- GaGdMg (P-62m): PBEsol formation energy from the elements -0.51 eV/atom
- HgCdSSe (P3m1), +0.75% uniaxial deformation along [11-20]: PBE theoretical band gap 0.00 eV
- chalcopyrite ZnGeP2 (I-42d): WC theoretical direct band gap 1.246 eV [experiment: smallest direct gap = 2.39 eV (300 K, reflectance spectra)]
- beta1-Ni3Si: CHGNet 0.3.0 (machine-learned potential) volume 10.7 A^3/atom
- Ti3NbO8 (P2/m): r2SCAN (remark: doubtful) density of electronic states g(E) within roughly 0.4 eV on either side of the Fermi level 0.314 states/eV per atom
- beta-MnO2 (P4_2/mnm), under biaxial strain of -1% in the (001) plane: PBEsol lattice strain Δd/d0 of the (001) planes 0.748 %
- La4N3F3 (P2/m): LDA electron band mass 0.57 m_0
- CrTi3Na2O9 (C2/m): r2SCAN largest local magnetic moment (spin contribution) 2.080 μ_B
- NbZrN2 (P-3m1): PET-OMat-S (machine-learned potential) arithmetic mean of the Voigt and Reuss shear moduli 123.0 GPa, Young's modulus E in the Hill approximation 316.5 GPa, elastic stiffness c11 383.3 GPa, elastic stiffness c12 129.9 GPa, elastic stiffness c13 185.2 GPa, elastic stiffness c33 495.7 GPa
- MoW3Se6Te2 (P3m1): rev-vdW-DF2 electron band mass 0.55 m_0
- Cd6HfCa (P4/mmm), under uniaxial strain of +1.6% in the [100] direction, other dimensions fixed: PBEsol density of electronic states g(E) within roughly 0.2 eV on either side of the Fermi level 0.609 states/eV per atom, E_strain 1.462 meV per atom, applied uniaxial stress (σ > 0 for tension) 1.707 GPa
- ZnCdGe2O6 (R3): WC hole eff. mass (directional harmonic avg.) 2.263 m_0